aqueous reaction H3PO4 + Sc(OH)2(OScF(OH)(H2O))(H2O) → ScF(OH)(OP(O)(OH)2)(H2O) + Sc(OH)3(H2O), 1 M undissociated species in pure water, implicit solvent only; LC-ωPBE-D3(BJ)/SMD//B3LYP-D4 (remark: checked against only a few measurements); G(products) − G(reactants) at 25 °C: -14.9 kJ/mol
gas-phase reaction PO2(OH)⁻ → PO(OH)⁻ + O; ωB97M-V//ωB97X-D3(BJ) (remark: not checked against measurements); fragmentation energy at 0 K: 5.91 eV
Al(CH3)3* dissociation into Al(CH3)2* and CH3* on Al-precovered Ru(0001) (13.8 Al/nm²), simulation cell of 1.02 nm² in the surface plane; RPBE//rev-vdW-DF2 (remark: an adsorbed state may be short-lived; the surface itself rearranges; the reactant is unbound in this method, so this means little); activation barrier relative to the adsorbed reactant: 0.13 eV
gaseous AlH2(OH)⁺, doublet, cation of: dihydrido(hydroxo)aluminium; ωB97X-D3(BJ); Al Hirshfeld charge: 0.93 e; q_min (Hirshfeld, one terminal H on central Al): -0.02 e; highest net Hirshfeld charge among H atoms bonded only to the central Al: 0.20 e; total Hirshfeld charge on the hydroxido ligand: -0.10 e; Hirshfeld spin population on the Al atom: 0.17; lowest Hirshfeld spin on a single terminal H at the Al centre: 0.08
tBuNH2 adsorbed on bare anatase TiO2(101), not dissociated, surface concentration 0.86E14 cm-2; HSE06-D3//r²SCAN+rVV10; adsorption energy, defined as E(adsorbate/surface) − E(surface) − E(free adsorbate): -1.63 eV
hydrogen interstitial (H_i) in amorphous In-Ga oxide with In:Ga = 1:5, +1 charge state, OH with O bonded to Ga×2 (1.95/2.24 Å) and In (2.24 Å), d(H···O) = 1.57 Å to the next O; r2SCAN (remark: a learned potential made the glass; this method's wavenumbers just missed their lab check); harmonic O-H stretching frequency: 3066 1/cm; d(O–H): 0.995 angstrom; net charge on H by Bader partitioning: 0.63 e
clean NiSi(010) surface (indexed in Pnma with b as the shortest axis), surface Si atom (bonded to 4 Ni and Si, and to C of the adsorbate; 0.2 Å above the adsorbate-free surface's top heavy atom; one of 3 alike) beside intact adsorbed aniline, adsorbate coverage of 0.89 per nm²; r²SCAN ΔSCF on r²SCAN+rVV10 geometries (remark: its lab check passed, but had no case like this; the thin slab distorts; the surface is metastable, as it has a lower form); Fermi-referenced Si 2p3/2 XPS binding energy calibrated to a single measured peak: 99.39 eV; Si 2p3/2 chemical shift referenced to the substrate's own Si 2p3/2 line: -0.18 eV; Si 2p3/2 XPS shift due to initial-state effects, measured from the substrate's own peak: -0.18 eV; screening component of the substrate-referenced silicon 2p3/2 binding-energy shift: 0.00 eV
monoclinic Ga2O3, oxygen–gallium divacancy (V_O–V_Ga), charge 0, spin 1/2, on the Ga site with 4 O at a mean 1.84 Å and the O site with 3 Ga at a mean 1.91 Å, about Cs symmetry, nucleus: O with 2 Ga at 1.96 to 1.98 Å, with the most spin; HSE06; ¹⁷O A-tensor eigenvalue of smallest magnitude: 86.4 MHz; ¹⁷O principal hyperfine coupling constant (middle by magnitude): 88.8 MHz; largest-magnitude principal value of the ¹⁷O hyperfine tensor: -319 MHz; core-polarisation term of the isotropic ¹⁷O HFCC: 116 MHz
Al (Fm-3m); PBEsol on rescaled r²SCAN geometries (remark: not checked against measurements); ballistic conductance per cross-sectional area of the bulk crystal for [100] transport at 300 K: 1.55 ×10¹⁵ S/m²
Sn at the Σ19 (116)[1-10] STGB in bcc Mo, Mo-site substitution, d = 2.6 Å from the GB plane, GB area per solute 0.61 nm²; r2SCAN (remark: this method missed its lab check); segregation energy ΔE_seg from a bulk Mo substitutional site (negative if bound): -1.10 eV
HF* → F* + H* on Cu(111); RPBE//rev-vdW-DF2 (remark: not checked against measurements); surface reaction energy ΔE, each adsorbate in its own cell: 0.12 eV
CHC/ZrSi2(021) adlayer (Si-terminated substrate, axes c < a < b), simulation cell of 0.92 nm² in the surface plane; rev-vdW-DF2 (remark: the surface itself rearranges); Φ at 9.8 adsorbates per nm²: 3.37 eV; mean atoms-in-molecules (Bader) net charge per adsorbate at 9.8 per square nanometre: -1.98 e; Φ at 12.0 adsorbates per nm²: 3.59 eV; mean atoms-in-molecules (Bader) net charge per adsorbate at 12.0 per square nanometre: -1.67 e